According to LAK on r²SCAN geometries, an O atom (bonded to 2 In and 2 Zn at 2.01 to 2.23 Å) in amorphous ternary oxide containing indium and zinc in a mole ratio of 1 to 1 (non-defective cell, melt-quench realization 2) (remark: such values missed their lab check; a learned potential made the glass) has a ¹⁷O quadrupole coupling constant (C_Q) of -3.13 MHz.